Within rev-vdW-DF2, CaI2 (P-3m1) is found to have a total magnetic moment per atom of 0.00 μB/atom.